compound; system; method; remark; result
a-In–Ga–Zn–O with cation ratio In:Ga:Zn = 2:1:3; "H that isn't a hydroxyl's at interstitial H (charge 0; with a neutral H atom or a hole on O)"; HSE06 on r2SCAN geometries; "a learned potential made the glass; such forms are almost never the stable ones; most sites ionize in HSE06"; "mean ¹H Fermi contact hyperfine coupling across 4 sites 732 MHz; lowest ¹H A_iso among 4 sites 563 MHz; isotropic part of the ¹H hyperfine tensor (highest value among 4 sites) 1000 MHz; site-to-site variation in the isotropic ¹H hyperfine coupling (1σ, 4 sites) 210 MHz"
amorphous InGaZnO4 generated with a cooling rate of 3 K/ps; "H that isn't a hydroxyl's at interstitial H (charge 0; with a neutral H atom or a hole on O)"; HSE06 on r2SCAN geometries; "a learned potential made the glass; such forms are almost never the stable ones; most sites ionize in HSE06"; isotropic ¹H hyperfine coupling (mean over the 5 sites where it's bonded to 2 Zn) 893 MHz
a-Ga-Zn-O (cation ratio Ga:Zn = 2:1); "H atom (neighbours Ga at 1.60 Å (which has 3 O), Zn at 1.92 Å (3 O); nearest O at 2.68 and 2.74 Å) at an O vacancy holding two H (charge +1; as two H on metals; the missing O was bonded to 2 Ga and 2 Zn; nearest metals Ga at 2.2 Å, Zn at 2.4 Å, Ga at 2.4 Å, Zn at 2.6 Å and Ga at 3.6 Å)"; r²SCAN; "a learned potential made the glass; this form is never the stable one in HSE06"; "¹H isotropic hyperfine parameter a -0.2 MHz; principal value of A(¹H) with the smallest magnitude -1.3 MHz; ¹H A-tensor principal value (middle by absolute value) -1.6 MHz; principal ¹H hyperfine coupling constant of greatest magnitude 2.4 MHz"
amorphous In-Ga oxide (In:Ga = 1:1); "H atom (neighbours Ga at 1.61 Å (which has 3 O), Ga at 2.00 Å (5 O); nearest O at 2.53 and 2.54 Å) at an O vacancy holding one H (charge 0; as H on metal; the missing O was bonded to 3 Ga; nearest metals Ga at 1.8 Å, In at 2.0 Å, Ga at 2.7 Å, Ga at 3.3 Å and Ga at 3.4 Å)"; r²SCAN; "not checked against measurements; a learned potential made the glass; this form is never the stable one in HSE06"; "¹H isotropic hyperfine parameter a 38 MHz; principal value of A(¹H) with the smallest magnitude 35.1 MHz; ¹H A-tensor principal value (middle by absolute value) 35.9 MHz; principal ¹H hyperfine coupling constant of greatest magnitude 43.0 MHz"
amorphous In-Ga-Zn oxide (In:Ga:Zn = 1:1:2); "H atom (neighbours Zn at 1.67 Å (which has 4 O), In at 2.19 Å (5 O); nearest O at 2.17 and 2.40 Å) with the most spin in its sphere at interstitial H (charge 0; as H on metal; nearest metals Zn at 1.7 Å, In at 2.2 Å, Zn at 2.4 Å, Zn at 2.6 Å and Zn at 3.2 Å)"; HSE06 on r2SCAN geometries; "a learned potential made the glass; the structure isn't a minimum in HSE06; this form is never the stable one in HSE06"; "¹H isotropic hyperfine parameter a 837 MHz; principal value of A(¹H) with the smallest magnitude 833 MHz; ¹H A-tensor principal value (middle by absolute value) 837 MHz; principal ¹H hyperfine coupling constant of greatest magnitude 841 MHz"
a-Ga-Zn-O (cation ratio Ga:Zn = 1:5); "H that isn't a hydroxyl's at an O vacancy holding one H (charge 0; with one electron trapped on metals)"; r²SCAN; "not checked against measurements; a learned potential made the glass; such forms are almost never the stable ones; some sites may ionize in a larger cell; some sites aren't minima in HSE06"; "mean ¹H Fermi contact hyperfine coupling across 11 sites 57 MHz; lowest ¹H A_iso among 11 sites 6 MHz; isotropic part of the ¹H hyperfine tensor (highest value among 11 sites) 219 MHz; site-to-site variation in the isotropic ¹H hyperfine coupling (1σ, 11 sites) 61 MHz"
a-Ga-Zn-O (cation ratio Ga:Zn = 5:1); "H atom (neighbours Ga at 1.68 Å (which has 2 O), Ga at 1.74 Å (4 O); nearest O at 2.52 and 2.67 Å) at an O vacancy holding one H (charge 0; as H on metal; the missing O was bonded to 3 Ga; nearest metals Ga at 1.6 Å, Ga at 1.8 Å, Ga at 2.3 Å, Ga at 3.4 Å and Ga at 3.5 Å)"; r²SCAN; "not checked against measurements; a learned potential made the glass; this form is never the stable one in HSE06"; "¹H isotropic hyperfine parameter a 149 MHz; principal value of A(¹H) with the smallest magnitude 143 MHz; ¹H A-tensor principal value (middle by absolute value) 147 MHz; principal ¹H hyperfine coupling constant of greatest magnitude 157 MHz"
Ga2O3 (amorphous); "H atom (neighbours Ga at 1.58 Å (which has 2 O); nearest O at 2.26 and 2.66 Å) at an O vacancy holding one H (charge 0; as H on metal; the missing O was bonded to 2 Ga; nearest metals Ga at 1.2 Å, Ga at 2.2 Å, Ga at 3.2 Å, Ga at 3.5 Å and Ga at 3.5 Å)"; LAK on r2SCAN geometries; "not checked against measurements; a learned potential made the glass; this form is never the stable one in HSE06"; "¹H isotropic hyperfine parameter a 295 MHz; principal value of A(¹H) with the smallest magnitude 291 MHz; ¹H A-tensor principal value (middle by absolute value) 297 MHz; principal ¹H hyperfine coupling constant of greatest magnitude 298 MHz"
a-In-Zn-O (cation ratio In:Zn = 1:5); "H atom (neighbours Zn at 1.73 Å (which has 4 O), Zn at 1.76 Å (4 O); nearest O at 2.44 and 2.47 Å) at interstitial H (charge 0; as H on metal; nearest metals Zn at 1.7 Å, Zn at 1.8 Å, Zn at 2.9 Å, Zn at 3.2 Å and Zn at 3.2 Å)"; LAK on r2SCAN geometries; "a learned potential made the glass; this form is never the stable one in HSE06"; "¹H isotropic hyperfine parameter a 552 MHz; principal value of A(¹H) with the smallest magnitude 551 MHz; ¹H A-tensor principal value (middle by absolute value) 552 MHz; principal ¹H hyperfine coupling constant of greatest magnitude 552 MHz"
a-In-Zn-O (cation ratio In:Zn = 1:1); "H atom (neighbours Zn at 1.74 Å (which has 4 O), Zn at 1.76 Å (4 O); nearest O at 2.30 and 2.36 Å) with the most spin in its sphere at interstitial H (charge 0; as H on metal; nearest metals Zn at 1.7 Å, Zn at 1.8 Å, In at 3.0 Å, In at 3.1 Å and Zn at 3.2 Å)"; r²SCAN; "a learned potential made the glass; the structure isn't a minimum in HSE06; this form is never the stable one in HSE06"; "¹H isotropic hyperfine parameter a 688 MHz; principal value of A(¹H) with the smallest magnitude 685 MHz; ¹H A-tensor principal value (middle by absolute value) 688 MHz; principal ¹H hyperfine coupling constant of greatest magnitude 690 MHz"
a-In–Ga–Zn–O with cation ratio In:Ga:Zn = 4:1:1; "H atom (neighbours Zn at 1.67 Å (which has 3 O), In at 2.14 Å (5 O); nearest O at 2.39 and 2.71 Å) at an O vacancy holding one H (charge 0; as H on metal; the missing O was bonded to 3 In and 1 Zn; nearest metals In at 1.9 Å, Ga at 1.9 Å, In at 2.5 Å, In at 3.0 Å and Zn at 3.0 Å)"; LAK on r2SCAN geometries; "not checked against measurements; a learned potential made the glass; the structure isn't a minimum in HSE06; it may ionize in a larger cell; this form is never the stable one in HSE06"; "¹H isotropic hyperfine parameter a 89 MHz; principal value of A(¹H) with the smallest magnitude 86.0 MHz; ¹H A-tensor principal value (middle by absolute value) 87.0 MHz; principal ¹H hyperfine coupling constant of greatest magnitude 94.0 MHz"